DFT results

At the DD-PBE0 on HSE06 geometries level, an osmium atom occupying a silicon lattice site ($\mathrm{Os_{Si}}$) in quartz (silicon dioxide) (P3$_2$21) (charge +1, spin 1/2, about C2 symmetry, nucleus: Si with 4 O at 1.60 to 1.62 Å, 5.56 Å from the atom with the most spin, mean of 2 alike) shows a spin-up minus spin-down electron count in the atom's Voronoi cell of 0.000 electrons. At the PBEsol on HSE06 geometries level, the carbon-oxygen pair ($\mathrm{C_{i}}$–$\mathrm{O_{i}}$) in silicon (charge +1, spin 1/2, about Cs symmetry, nucleus: Si with 1 O at 1.77 Å, 1 C at 1.82 Å and 3 Si at 2.32 to 2.59 Å, 1.82 Å from the atom with the most spin, mean of 2 alike) (remark: sensitive to the k-mesh) shows a spin-up minus spin-down electron count in the atom's Voronoi cell of 0.013 electrons. At the HSE06 level, the vacancy-vacancy pair ($\mathrm{V_{C}}$–$\mathrm{V_{C}}$) in β-silicon carbide (3C polytype, charge +1, spin 1/2, about Cs symmetry, nucleus: Si with 4 C at 1.88 to 1.90 Å, 3.06 Å from the atom with the most spin, mean of 2 alike) shows a spin-up minus spin-down electron count in the atom's Voronoi cell of 0.007 electrons, a PAW-sphere s spin population of the atom of 0.001 electrons, a spin-up minus spin-down p occupation in the atom's PAW sphere of 0.003 electrons and a d-projected spin magnetization within the atom's PAW sphere of 0.001 electrons. According to DD-PBE0 on HSE06 geometries, a titanium atom occupying a hafnium lattice site ($\mathrm{Ti_{Hf}}$) in m-hafnium dioxide (charge -1, spin 1/2, about C1 symmetry, nucleus: Hf with 7 O at 2.07 to 2.26 Å, 3.42 Å from the atom with the most spin) has a spin-up minus spin-down electron count in the atom's Voronoi cell of 0.002 electrons. According to DD-PBE0 on HSE06 geometries, an arsenic atom occupying a nitrogen lattice site ($\mathrm{As_{N}}$) in β-silicon nitride (charge -3, spin 1/2, on the N site with 3 Si at a mean 1.74 Å, about C1 symmetry, nucleus: Si with 3 N at 1.80 to 1.98 Å and 1 As at 2.28 Å, 2.28 Å from the atom with the most spin) (remark: this charge is never the stable one) has a spin-up minus spin-down electron count in the atom's Voronoi cell of 0.110 electrons.